Computed values

HISS predicts that CmAs (Fm-3m) has a N(E) within ~0.2 eV of EF of 0.062 states/eV per atom, a spin polarisation of the electronic states near the Fermi level of 86.16 % and a highest spin magnetic moment among all atomic sites of 6.838 μB.
hybrid DFT (HSE06) gives a (100) slab of Co3Pt2Ni4 intermetallic (film thickness ~11 Å, plane indexed on the ordered lattice, Ru replacing the outermost Ni atoms) a N(E) within ~0.2 eV of EF of 0.267 states/eV per atom, a spin polarisation of the electronic states near the Fermi level of -25.75 % and a highest spin magnetic moment among all atomic sites of 2.352 μB.
DFT (LDA) predicts that the (110) surface plane of CaAuZn3 intermetallic (Cmcm) (film thickness 5.1 Å) (remark: doubtful) has a N(E) within ~0.2 eV of EF of 0.463 states/eV per atom.
optB88-vdW gives an Y6As5Bi(010) slab (C2/m) (film thickness 12.4 Å) a N(E) within ~0.2 eV of EF of 0.155 states/eV per atom.
hybrid DFT (HSE06) predicts that a (10-11) slab of IrPd2Sn4 intermetallic (film thickness ~11 Å, plane indexed on the ordered lattice, Ga replacing the outermost Sn atoms) has a N(E) within ~0.2 eV of EF of 0.291 states/eV per atom.
AM05 predicts that strontium nickel copper phosphide (Sr2NiCuP2) (P-6m2) has a N(E) within ~0.2 eV of EF of 0.430 states/eV per atom.
DFT (r2SCAN) gives a (100) slab of V3Rh7 intermetallic (parent-cubic {110} orientation, thickness of about 13 Å, with replacement of the outermost rhodium by cobalt) (remark: doubtful) a N(E) within ~0.2 eV of EF of 0.919 states/eV per atom, a spin polarisation of the electronic states near the Fermi level of -27.79 % and a highest spin magnetic moment among all atomic sites of 1.980 μB.
MS-PBEl gives the (0001) surface plane of Pt7Pd2 intermetallic (P-31m) (film thickness 13.5 Å) a N(E) within ~0.2 eV of EF of 2.034 states/eV per atom.
DFT (PBEsol) gives the (10-10) surface plane of MgCu3Ga2 intermetallic (P63/mmc) (film thickness 7.2 Å) (remark: doubtful) a N(E) within ~0.2 eV of EF of 0.440 states/eV per atom.
r²SCAN+rVV10 gives the (11-20) surface of LaScNi2Si2 (P-3m1) (6.2 Å film) a N(E) within ~0.2 eV of EF of 0.736 states/eV per atom.
HSE12 gives LaAg2Sn2 intermetallic (I4/mmm) a N(E) within ~0.2 eV of EF of 0.201 states/eV per atom.
HSEsol gives the (110) surface of FeCoSb4 (P2/m) (11.2 Å film) a N(E) within ~0.2 eV of EF of 0.105 states/eV per atom, a spin polarisation of the electronic states near the Fermi level of 37.70 % and a highest spin magnetic moment among all atomic sites of 2.483 μB.
WC predicts that CaCu4Zn2 (I4/mmm) has a N(E) within ~0.2 eV of EF of 0.354 states/eV per atom.
DFT (r2SCAN) predicts that a (110) slab of Ba3Ag5 intermetallic (thickness ~9 Å, Sr replacing the outermost Ba atoms) has a N(E) within ~0.2 eV of EF of 0.503 states/eV per atom.
DFT (PBEsol) predicts that TiFe2Al5 intermetallic (I4/mmm) (remark: doubtful: it relaxed to a cell whose proportions differ from the given one's by over 8%) has a N(E) within ~0.2 eV of EF of 0.884 states/eV per atom, a spin polarisation of the electronic states near the Fermi level of -34.97 %, an isotropic shear modulus μ (Hill approximation) of 72.42 GPa, an isotropic Young's modulus in the Voigt–Reuss–Hill (VRH) scheme of 183.9 GPa, a c11 of 251.8 GPa and a c12 of 47.96 GPa.
rMS-RPBEl gives Ti2FeIr intermetallic (Fm-3m) a N(E) within ~0.2 eV of EF of 0.544 states/eV per atom, a Fermi-surface average of vF of 3.883 10⁵ m/s, a spin polarisation of the electronic states near the Fermi level of 50.10 % and a highest spin magnetic moment among all atomic sites of 1.490 μB.
DFT (LDA) gives the (100) surface of Co3PtNi2 (C2/m) (11.4 Å film) a N(E) within ~0.2 eV of EF of 1.300 states/eV per atom, a spin polarisation of the electronic states near the Fermi level of -70.28 % and a highest spin magnetic moment among all atomic sites of 1.887 μB.
DFT (PBEsol) predicts that the (110) surface of Fe5Co3PtNi (P4mm) (7.7 Å film) has a N(E) within ~0.2 eV of EF of 0.868 states/eV per atom, a spin polarisation of the electronic states near the Fermi level of -52.45 % and a highest spin magnetic moment among all atomic sites of 3.020 μB.
DFT (PBEsol) gives MgYSc intermetallic (P4/nmm) a N(E) within ~0.2 eV of EF of 1.148 states/eV per atom.
DFT (LDA) predicts that the (110) surface plane of scandium gallium telluride (Sc5GaTe4) (I4/m) (film thickness 12.9 Å) has a N(E) within ~0.2 eV of EF of 0.556 states/eV per atom.
hybrid DFT (HSE06) gives the (311) surface plane of PtIn2 intermetallic (Fm-3m) (film thickness 9.6 Å) a N(E) within ~0.2 eV of EF of 0.454 states/eV per atom.
DFT (r2SCAN) predicts that the (010) surface plane of Ti4In intermetallic (Immm) (film thickness 5.8 Å) has a N(E) within ~0.2 eV of EF of 1.627 states/eV per atom.
DFT (LDA) predicts that the (110) surface plane of Mg2AuSn intermetallic (P4/mmm) (film thickness 13.8 Å) has a N(E) within ~0.2 eV of EF of 0.351 states/eV per atom.
rev-vdW-DF2 gives Y3Rh2PdIn3 intermetallic (P-62m) a N(E) within ~0.2 eV of EF of 0.686 states/eV per atom.
DFT (LDA) gives the (010) surface plane of TiAl5 intermetallic (C2/m) (film thickness 17.1 Å) a N(E) within ~0.2 eV of EF of 0.598 states/eV per atom.
hybrid DFT (HSE06) predicts that the (110) surface plane of Ti4MoIr5 intermetallic (P4/mmm) (film thickness 8.1 Å) has a N(E) within ~0.2 eV of EF of 0.513 states/eV per atom.
DFT (r2SCAN) gives BaPd2GaSb (P4/nmm) a N(E) within ~0.2 eV of EF of 0.613 states/eV per atom.
HSEsol gives Y3ScAl4 intermetallic (P4/mmm) a N(E) within ~0.2 eV of EF of 0.273 states/eV per atom.
DFT (PBEsol) gives the (001) surface plane of YNiAl3 intermetallic (Pnma) (film thickness 15.8 Å) a N(E) within ~0.2 eV of EF of 0.443 states/eV per atom.
DFT (LDA) gives the (001) surface plane of Ca4Mg intermetallic (I4/m) (film thickness 10.0 Å) a N(E) within ~0.2 eV of EF of 1.226 states/eV per atom.
BLYP predicts that the (100) surface plane of magnesium iridium germanide (MgIrGe) (P4/nmm) (film thickness 8.2 Å) has a N(E) within ~0.2 eV of EF of 0.431 states/eV per atom.
SOGGA predicts that the (110) surface plane of BaCa2Sn intermetallic (Cmcm) (film thickness 9.5 Å) has a N(E) within ~0.2 eV of EF of 1.021 states/eV per atom.